DFT results

NaBiTeSe (space group P3m1), ordering with P3m1 symmetry, 67% of pairs unlike / DFT (PBE) / lattice constant a: 5.246 Å / lattice constant c: 13.33 Å / density: 4.585 g/cm³ / mean distance to the nearest neighbour: 2.841 Å
ordered In$_{0.5}$Ga$_{0.5}$N (space group Cm), -0.5% axial strain in the [001] direction / DFT (PBEsol) / lattice constant a: 12.39 Å / lattice constant b: 3.348 Å / lattice constant c: 7.971 Å / density: 6.631 g/cm³ / mean distance to the nearest neighbour: 2.008 Å / shortest distance from Ga to its first shell of neighbours: 1.910 Å
ordered Al$_{0.75}$Ga$_{0.25}$Se (space group I422), at 3 GPa / DFT (PBEsol) / lattice constant a: 7.398 Å / lattice constant c: 6.016 Å / density: 4.706 g/cm³ / mean distance to the nearest neighbour: 2.549 Å / mean distance from the Se site to its 2 nearest neighbours: 2.396 Å
SnPtTe$_4$ (space group P2/m), +2% axial strain in the [010] direction / PBE+D3(BJ) / lattice constant a: 5.318 Å / lattice constant b: 4.222 Å / lattice constant c: 7.245 Å / density: 8.414 g/cm³ / mean distance to the nearest neighbour: 2.778 Å / shortest distance from Sn to its first shell of neighbours: 2.964 Å